First-principles data

We ran PBEsol on a (11-20) slab of sudburyite (palladium antimonide) (4.1 Å film) and found that its E_vac − EF is 4.3 eV. When the (11-20) surface of In2NSb [R3m] (7.8 Å film) is calculated with PBEsol, the E_vac − EF is 4.2 eV. When the (110) surface of NiSi2 [Fm-3m] (9.6 Å film) is calculated with LDA, the E_vac − EF is 4.9 eV. In experiments on NiSi2 (Fm-3m), the work function is 5.03 eV. When the (100) surface of CrTaO4 [Cmmm] (13.0 Å film) is calculated with optB88-vdW, the E_vac − EF is 5.3 eV.